Calculated properties

crystal & system & method & remark & result \\
\hline
amorphous Si3N4 with 4.3 NH2 and 4.3 NH per nm² & reaction N-H* + HfCp2Me2 → N-Hf(C5H5)2Me* + CH4 (HfCp2Me2 = bis(cyclopentadienyl)dimethylhafnium) at a full inhibitor layer of acetic acid (bound by AcOH + NH2* → C2H3O2* + NH3; 4.3 per nm²), less one molecule per cell,, 1.16 nm² cell & r²SCAN+rVV10 & not checked against measurements; its edge-sharing tetrahedra may be unusually reactive; one patch of a glass that a learned potential made; the slab has a lower form & transition-state energy (relative to the separated reactants) 0.66 eV; activation barrier (from the adsorbed state) 1.59 eV; shift of the transition-state energy by the inhibitor (inhibited less uninhibited surface, each at its best site) 0.60 eV; reaction energy (from the separated reactants to the adsorbed products) -1.46 eV; reaction energy (from the separated reactants to the separated products) -1.30 eV \\
bare copper(111) & reaction [C2H3O2]* + Ru(EtCp)2 → EtCp* + [C2H3O2]Ru(EtCp)* (Ru(EtCp)2 = bis(ethylcyclopentadienyl)ruthenium) at a full inhibitor layer of acetic acid (bound by AcOH → C2H3O2* + ½ H2; 6.7 per nm²), 1.48 nm² of surface per supercell & optB88-vdW//r²SCAN+rVV10 & not checked against measurements; a surface atom is drawn up, over an unknown barrier; from a constrained structure, not a true saddle & transition-state energy (relative to the separated reactants) 3.62 eV; activation barrier (from the adsorbed state) 4.28 eV \\